{"formula": "anatase TiO2 with 1 Bi for Ti and 1 F for O in 8 formula units", "case": "lowest arrangement found, stress-free", "xc": "HSE06 on r2SCAN+rVV10 geometries", "remark": "the same calculation in r2SCAN+rVV10 missed its lab check; these methods wrongly put other TiO2 phases below rutile", "energy relative to the rutile phase [meV per formula unit]": -106.9}
{"formula": "gas-phase dissociative ionization e⁻ + MoCl4(NCMe)2 → MoCl4(NCMe) + MeCN⁺ + 2 e⁻", "case": "NCMe: acetonitrile", "xc": "r2SCAN-D4//ωB97X-D3(BJ)", "remark": "not checked against measurements", "thermochemical threshold energy at 0 K [eV]": 12.26}
{"formula": "amorphous Al2O3 with 7.2 OH per nm²", "case": "reaction O-H* + MoO2Cl2 → O-MoO2Cl* + HCl at a full inhibitor layer of aniline (bound by aniline + OH* → C6H6N* + H2O; 4.5 per nm²), 1.11 nm² cell", "xc": "r2SCAN+rVV10", "remark": "an unconfirmed saddle; one patch of a glass that a learned potential made; the slab has a lower form", "reacting H-Cl distance at the transition state [Å]": 1.35, "reacting Mo-O distance at the transition state [Å]": 2.31, "reacting O-H distance at the transition state [Å]": 1.67, "reacting Mo-Cl distance at the transition state [Å]": 2.62}
{"formula": "amorphous In-Ga oxide (In:Ga = 1:2)", "case": "O atom (bonded to 1 In and 2 Ga at 1.81 to 2.28 Å), defect-free, quenched sample 1", "xc": "r²SCAN", "remark": "such values missed their lab check; a learned potential made the glass", "quadrupole coupling C_Q of ¹⁷O [MHz]": 6.06, "field-gradient asymmetry η": 0.42}
{"formula": "aqueous conversion of [AsCl2(OH)] (trigonal pyramidal, singlet) to [AsCl2(OH)(H2O)] (seesaw, singlet)", "case": "mass-balanced with liquid-phase water", "xc": "ωB97M-V/SMD//B3LYP-D4 with 12 explicit outer waters and a learned potential's vibrations", "remark": "not checked against measurements; unsure by about 10 kJ/mol", "standard Gibbs energy change at 25 °C [kJ/mol]": 7.0}
{"formula": "*CH3N(CH)CH3 → *N(CH3)2 + *CH on the Al-terminated (110) facet of Al3Ti", "xc": "optB88-vdW//rev-vdW-DF2", "remark": "the same calculation in rev-vdW-DF2 missed its lab check", "activation barrier from the adsorbed reactant [eV]": 0.54}
{"formula": "InGaZnO4 with an amorphous structure", "case": "In atom (bonded to 5 O; to 4 O without the defect; 2.72 Å from the defect) at interstitial H (charge +1; as a hydroxyl; nearest metals Ga at 2.5 Å, Zn at 2.6 Å, Zn at 2.7 Å, In at 2.7 Å and Zn at 3.1 Å)", "xc": "r²SCAN", "remark": "not checked against measurements; a learned potential made the glass; without the cell's charged background, about 0.2 eV higher per unit of positive charge; with the core hole its sign may differ", "initial-state In 1s binding-energy shift (relative to its element's mean in the defect-free film) [eV]": 0.76, "initial-state In 1s binding-energy shift (relative to the same atom without the defect) [eV]": 0.26}
{"formula": "amorphous-phase HfSiO4", "case": "reaction Hf-O + NH3 → Hf-NH2 + H-O of one molecule with one Hf-O bond, one typical reaction site, bond length 2.11 Å, first shell of the attacked Hf: 6 O, of the leaving O: 1 Si and 2 Hf at 92° and 135° to the bond", "xc": "rev-vdW-DF2 on r2SCAN+rVV10 geometries", "remark": "not checked against measurements; a learned potential made the glass; the search is unsure in glasses with a metal", "energy of the molecule beside the bond before it reacts (relative to the free gas and the empty glass) [eV]": -0.24}
{"formula": "C2H2* → 2 CH* on CO-precovered Rh(111) (6.0 CO/nm²)", "case": "supercell area of 1.01 nm²", "xc": "optB88-vdW//rev-vdW-DF2", "remark": "the same calculation in rev-vdW-DF2 missed its lab check on clean surfaces' barriers; the clean surface's value is doubtful", "energy of the transition state less that on the clean surface, both relative to the gas [eV]": 0.03}
{"formula": "GaN (gallium nitride)", "case": "substitutional molybdenum on the gallium site, BTE-RTA, T = 300 K, q = +3, n_def = 1e20 cm⁻³, carrier-phonon scattering not included", "xc": "r2SCAN + T-matrix and Boltzmann transport", "remark": "this method missed its lab check on dopants that give free carriers; the defect's scattering is probably a little low", "phonon frequency (below which 50% of the heat is carried) [THz]": 2.0, "phonon mean free path (below which 50% of the heat is carried) [nm]": 980}
{"formula": "near-interface H interstitial at Al2O3 on Al0.25Ga0.75N(0001)", "case": "5.0 Å into the amorphous Al2O3 from interface 1, the Ga face, (0001), of Al0.25Ga0.75N against Al2O3, bonded to 1 O at charge +1, bonded to 2 Al at charge -1, Fermi level at the VBM of Al0.25Ga0.75N, against H2 molecules", "xc": "HISS", "remark": "one site in one model; its depth differs with its charge; not checked against measurements", "formation energy (charge -1) [eV]": 4.11}
{"formula": "a-TiO2 (4.1 OH/nm²) after the reaction O-H* + Ru(tmm)(CO)3 → O-Ru(CO)3(tmm·H)*", "case": "reaction Ru(CO)3(tmm·H)* + H2 → RuH(CO)3(tmm·H)* + H* (with that H on an atom that held the fragment, and then RuC7H8O3 leaves to the gas), 1.46 nm² slab cell, gas phase at 10 Pa", "xc": "transition-state theory on HSE06-D3(BJ)//r2SCAN+rVV10", "remark": "not checked against measurements; a lower path may exist; an upper limit; one patch of a glass that a learned potential made", "log10 of the net rate per site in s⁻¹, ignoring competing reactions (150 °C)": -10.5, "log10 of the net rate per site in s⁻¹, ignoring competing reactions (250 °C)": -7.9, "log10 of the net rate per site in s⁻¹, ignoring competing reactions (350 °C)": -6.1, "log10 of the net rate per site in s⁻¹, ignoring competing reactions (450 °C)": -4.7}